First-principles data

| crystal | symmetry | system | functional | remark | result | expt. |
|---|---|---|---|---|---|---|
| TeN2 | Fd-3m | - | DFT-r2SCAN | doubtful | cell length a 8.536 Å | - |
| V4I3Br5 | Cm | - | BEEF-vdW | not the ground state | max. atomic spin moment ms 2.712 Bohr magnetons; mixing energy relative to VI2 and VBr2 in the P-3m1 structure 9.927 meV per atom | - |
| CoPt8 | I4/mmm | ε_biax = +1.5% in the (001) plane | TM | - | electronic density of states near the Fermi level (within about 0.2 eV) 1.146 states/eV per atom; DOS spin polarization near EF -15.90 %; max. atomic spin moment ms 2.184 Bohr magnetons | - |
| Cs3NaS | Pm-3m | on the lattice of Cs3NaSe | B3PW91 | - | computed minimum direct energy gap 1.412 eV | - |
| Te4Sb3AsCl4 | Cm | - | DFT (LDA) | - | volume 28.7 Å³ per atom | - |
| BaPdSn2 | R-3m | - | MACE-MPA-0 (machine-learned potential) | - | volume 29.1 Å³ per atom | - |
| InAl2P2Bi | I-4m2 | - | mTASK | - | computed band gap 1.89 eV | - |
| NbPt2Cu | Pmmm | - | DFT-HSE06 | - | volume 14.8 Å³ per atom | - |
| omega-Ta | P6/mmm | - | DFT-r2SCAN | - | volumetric mass density 16.34 g/cc; mean NN distance 2.710 Å; cell length a 4.848 Å; c lattice constant 2.710 Å; average distance from the Ta site to its first coordination shell 2.991 Å | Ta (cubic, Im-3m): density = 16.6 g/cm³ |
| AgGaGeSe4 | I-4 | - | DFT-r2SCAN | - | frequency of the lowest Γ-point optical mode (negative values denote imaginary frequencies) 48.52 cm^-1; one-third of the trace of the high-frequency dielectric tensor 7.550; mean phonon thermal conductivity κph at a temperature of 300 K 2.356 W m⁻¹ K⁻¹; κ_lat ⊥ c at 300 K 2.241 W m⁻¹ K⁻¹; c-axis phonon thermal conductivity κph at T = 300 K 2.585 W m⁻¹ K⁻¹; lattice thermal conductivity (κxx + κyy + κzz)/3 at 300 K with one isotope per element 2.372 W m⁻¹ K⁻¹ | - |
| In2AlPSb2 | Imm2 | - | SevenNet-0+D3(BJ) (machine-learned potential) | - | volume 29.4 Å³ per atom | - |
| Na5HBr3F | Cm | - | DFT-PBEsol | without LO-TO splitting | maximum zone-center phonon frequency (no LO-TO splitting) 694 cm^-1 | - |